Computed values

Calculations on monoclinic Y$_{2}$Ni$_{6}$AlTl$_{3}$ [C2/m, No. 12] with r²SCAN yield an E$_{f}$ of -0.16 eV atom⁻¹.